Compound, Symmetry, System, Theory, Remark, Result
Cu2AgIn4, "R-3m, No. 166", -, r2SCAN, -, heat of formation -0.03 eV atom⁻¹
C20H8S2, "P2_1/c, No. 14", -, HSE06+D3(BJ), doubtful, hole eff. mass (directional harmonic avg.) 2.544 mₑ
Cs2AgGeBr5Cl, "I4mm, No. 107", -, HSE06, -, heat of formation -1.19 eV atom⁻¹
Sr6In2O, "Fm-3m, No. 225", -0.5% strain applied along the [111] axis, HSE12s, -, "electronic DOS in a window of about ±0.2 eV centered on the Fermi energy 1.044 states/eV per atom; E_strain 0.140 meV per atom; uniaxial stress (+ tensile, − compressive) -0.269 GPa"
CdHgSSe, P3m1, -1.6% biaxial strain in the (0001) plane, MACE-MPA-0 (machine-learned potential), -, lowest optical phonon frequency at Γ (imaginary shown as negative) 30.21 1/cm
C5H13Cl3N2Cd, "P2_1, No. 4", with the lattice vectors of C5H13Cl3N2Zn, LAK, -, CBM effective mass 1.24 mₑ
BaVCoP2, "I-4m2, No. 119", under 3 GPa, r2SCAN, -, net spin moment 0.44 μ_B/atom
Hf3ZrIn2C2, P-3m1, P-3m1 order with 0% unlike pairs, r2SCAN, -, crystallographic density Dx 10.30 g cm⁻³; mean NN distance 2.489 Å; unit cell dimension a 3.322 Å; lattice parameter c 29.70 Å
RbSbV2O6, "I-42m, No. 121", -, r2SCAN, -, electronic DOS in a window of about ±0.2 eV centered on the Fermi energy 0.354 states/eV per atom; spin polarization near the Fermi level 100 %; maximum local spin moment 1.101 μ_B
Co2Cu7Sn3, "Imm2, No. 44", -, LDA, doubtful: it includes the strain energy of another functional's geometry, heat of formation 0.10 eV atom⁻¹
BaHgZn2, "R3m, No. 160", with the lattice vectors of BaMgZn2, r2SCAN, -, mean NN distance 2.905 Å; Hg-site bond length averaged over the 6 nearest neighbours 2.846 Å
CuCd2GaS4, "I-42m, No. 121", -0.5% strain applied along the [001] axis, HSE06, -, "computed smallest valence-to-conduction band gap at the same k-point 1.934 eV; hole eff. mass (directional harmonic avg.) 0.776 mₑ; E_strain 0.084 meV per atom; uniaxial stress (+ tensile, − compressive) -0.242 GPa"
Sc4PdNi3, R-3m, -2% biaxial strain in the (0001) plane, r2SCAN, -, unit cell dimension a 4.422 Å; lattice parameter c 22.56 Å; crystallographic density Dx 6.027 g cm⁻³; mean NN distance 2.706 Å; shortest Ni–neighbor distance in the first coordination shell 2.700 Å; maximum first-shell bond length around nickel 3.180 Å
Mn2FePdNi2, "P3m1, No. 156", -, PET-OMat-S (machine-learned potential), -, heat of formation 0.03 eV atom⁻¹
Pb6CdS7, "I4/mmm, No. 139", -1% isotropic strain within the (001) plane, PET-OMAD-S (machine-learned potential), -, mean atomic volume 24.6 Å3/atom
MgPb3Sn2Se6, "P3m1, No. 156", +1% strain applied along the [11-20] axis, SevenNet-l3i5 (machine-learned potential), -, "E_strain 0.376 meV per atom; uniaxial stress (+ tensile, − compressive) 0.433 GPa"